FrVOCl4 (C2)
functional: r2SCAN+U+rVV10
bulk over shear modulus: 2.27
longitudinal sound speed: 2.36 km/s
transverse sound speed: 1.24 km/s
mean sound speed: 1.39 km/s
Debye temperature: 137 K
minimum lattice thermal conductivity: 0.30 W/(m K)

Zn₂InGa₂ (No. 139)
functional: DFT-r2SCAN
remark: metallic, and in good metals electrons carry most of the heat
bulk over shear modulus: 2.34
longitudinal sound speed: 3.70 km/s
transverse sound speed: 1.93 km/s
mean sound speed: 2.16 km/s
Debye temperature: 242 K
minimum lattice thermal conductivity: 0.60 W/(m K)